DFT results

Compound; Space group; Functional; Result
C26H32N6NiO8; P-1; r2SCAN+rVV10; site moments (Ni) 1.63 μB
Sc6IrSb2; P-62m; DFT-r2SCAN; site moments (Ir) 0.11 μB
CaScSn; P4/nmm; DFT-r2SCAN; "site moments (Ca) 0.08 μB; site moments (Sc) 0.51 μB; site moments (Sn) -0.04 μB"
TiNb3Mn8; Cm; DFT-r2SCAN; site moments (Ti) -0.61 μB
Li2Ac3OsO9; P-3m1; DFT-r2SCAN; site moments (Os) 0.50 μB
Cs2NpO2F4; C2/m; r2SCAN+U; "site moments (Np) 0.81 μB; site moments (O) -0.04 μB"
BaNiNp2S4; Cmcm; DFT-r2SCAN; "site moments (Ni) -0.15 μB; site moments (Np) 3.59 μB"
C16H18Br2N2NiO2S4; P-1; r2SCAN+rVV10; "site moments (N) 0.04 μB; site moments (Ni) 1.45 μB"
Cs2PuBr4; I4/mmm; r2SCAN+rVV10; site moments (Pu) 5.42 μB
MgFe2; P63/mmc; DFT-r2SCAN; site moments (Mg) -0.16 μB
HfTiNi2Ge4; P4mm; DFT-r2SCAN; "site moments (Hf) 0.04 μB; site moments (Ti) 0.17 μB; site moments (Ni) 0.45 μB"
Ba8IrO2; C2/m; r2SCAN+rVV10; site moments (Ir) 0.03 μB
Sr4SnRuO8; P4/mmm; DFT-r2SCAN; site moments (Ru) 1.15 μB
Ti3Nb2Co2; C2/m; DFT-r2SCAN; site moments (Co) 0.52 μB
TaNi14Si; P4/mmm; DFT-r2SCAN; site moments (Ta) -0.10 μB
Sr6ScCr(BO3)6; R-3; r2SCAN+U; site moments (Cr) 2.44 μB